Calculated properties

With HSE06+D3, we obtain for CoThCl6 [C2/c] (remark: the magnetic order is undecided) a total magnetic moment per atom of 0.38 Bohr magnetons per atom.
Calculations on the (11-22) facet of Nb3V2N6 [P6_3/mcm] with r²SCAN yield a vacuum work function of 4.25 eV.
With r²SCAN, we obtain for the (112) facet of NbV2S [Cmcm] a vacuum work function of 4.17 eV.
Experimentally, MoOCl2 (C2/m) has a formation enthalpy of -126 kcal/mol (298 K). Calculations on MoOCl2 (molybdenum oxydichloride) [Immm] with r2SCAN+rVV10 yield a formation enthalpy of -1.54 eV per atom.
With GGA-PBEsol, we obtain for Nb3Fe2Pd [Fd-3m] a formation enthalpy of -0.01 eV per atom.
With r2SCAN+rVV10, we obtain for Rh2GeS5 [C2/c] a formation enthalpy of -0.50 eV per atom.
Calculations on Y2Sn2Te [Amm2] with r²SCAN yield a total magnetic moment per atom of 0.00 Bohr magnetons per atom.
Calculations on NiSc2O4 [Cmc2_1] with r2SCAN+U yield a volume of 10.4 Å³ per atom.
Calculations on the (102) facet of B2AsP [I-42d] with r²SCAN yield a surface formation energy of 1.83 J/m^2.
With r2SCAN+U+rVV10, we obtain for Fe6O11H4 [C2] a formation enthalpy of -1.50 eV per atom.
With r²SCAN, we obtain for TaV2In [Cmmm] a D_calc of 9.75 g cm⁻³, an energy relative to competing phases of 11 meV per atom and an energy of cohesion of 5.03 eV per atom.
Calculations on Ti3CrCo4Si4 [Pmc2_1] with r²SCAN yield a volume of 12.6 Å³ per atom.
With r²SCAN, we obtain for NiTi6N7 [C2/m] a largest site-resolved magnetic moment of 1.40 μB, a net magnetization of 0.00 T, a magnitude of the spin polarisation of the Fermi-level density of states of 0.00 % and a lowest energy among non-FM spin configurations, referenced to FM of -76 meV per magnetic atom.
With r²SCAN, we obtain for BaCu3Ga5 [P2_1/c] a theoretical Eg of 0.00 eV.
With r²SCAN, we obtain for the (13-1) facet of BiPaHfO6 [C2/m] a surface formation energy of 0.79 J/m^2.
With r²SCAN, we obtain for Cs40Na10CrAg9Bi20 [P-1] a volume of 47.1 Å³ per atom.
Calculations on MnNiCu2Al2 [P4/mmm] with r²SCAN yield a noncollinear stabilization energy relative to the most stable collinear configuration of 5.8 meV per magnetic atom, a non-collinear energy gain ΔE at fixed cell and atomic positions of 5.0 meV per magnetic atom, a noncoplanar stabilization energy relative to the most stable coplanar or collinear spin configuration of 0.0 meV per magnetic atom, an energy lowering from the trial's own spin structure to the most stable one found, whether collinear or non-collinear of 6.8 meV per magnetic atom, an angle between the nearest non-collinear spins of 80 ° and an energy of the FM state above the lowest magnetic order (collinear or noncollinear) of 22 meV per magnetic atom.
Calculations on CoO2 (cobalt dioxide) [Pa-3] with r2SCAN+U yield a theoretical Eg (direct) of 2.32 eV.
Calculations on Ca2PdZrO6 [P2_1/m] with r²SCAN yield a D_calc of 5.10 g cm⁻³, an energy relative to competing phases of 24 meV per atom and an energy of cohesion of 5.72 eV per atom.
With r²SCAN, we obtain for VMn2 [P-3m1] a largest site-resolved magnetic moment of 3.40 μB, a net magnetization of 0.00 T and a magnitude of the spin polarisation of the Fermi-level density of states of 0.00 %.
With r²SCAN, we obtain for HfMo3O6 [P2/m] an energy relative to competing phases of 100 meV per atom and an energy of cohesion of 6.34 eV per atom.
With r2SCAN+U, we obtain for TiV2O5 [Cc] a volume of 10.5 Å³ per atom.
Calculations on V2SiSe5 [P-1] with r2SCAN+rVV10 yield a total magnetic moment per atom of 0.31 Bohr magnetons per atom.
With r2SCAN+U, we obtain for Ge2VO6 [C2/c] a D_calc of 4.28 g cm⁻³ and an energy relative to competing phases of 97 meV per atom.
Calculations on the (111) facet of KFeTe2 [I-42d] with r2SCAN+rVV10 (remark: perhaps lowered by a distortion) yield a surface formation energy of 0.34 J/m^2.
Calculations on BiGeNbSe6 [P1] with r2SCAN+rVV10 yield a volume of 26.6 Å³ per atom.
Calculations on Au2Ga2SiO4 [Cm] (without spin polarization) with r²SCAN yield a formation enthalpy of -1.65 eV per atom.
Calculations on BaGa2TiO6 [P3m1] with r²SCAN yield a D_calc of 5.88 g cm⁻³, an energy relative to competing phases of 37 meV per atom and an energy of cohesion of 5.66 eV per atom.
Calculations on Pd4Te [Fdd2] with PBEsol+DMFT at 600 K with a fixed double counting, paramagnetic yield a band gap of the paramagnetic state from DMFT of 0.0 eV, a DMFT mass enhancement of 1.10, a Sommerfeld coefficient γ per formula unit from DMFT of 7.9 mJ/(mol K²), a largest instantaneous local magnetic moment along one axis from DMFT of 0.67 μB and a largest long-lived local moment along one axis in paramagnetic DMFT of 0.00 μB.
Calculations on TiVN2 [P4/nmm] with r²SCAN yield a volume of 9.3 Å³ per atom.
Calculations on GeV3OS4 [P-1] with r2SCAN+rVV10 yield a largest site-resolved magnetic moment of 1.83 μB, a net magnetization of 0.00 T, a magnitude of the spin polarisation of the Fermi-level density of states of 0.00 % and a lowest energy among non-FM spin configurations, referenced to FM of -69 meV per magnetic atom.
With r2SCAN+rVV10, we obtain for Ge2WO7 [P-1] a formation enthalpy of -2.02 eV per atom.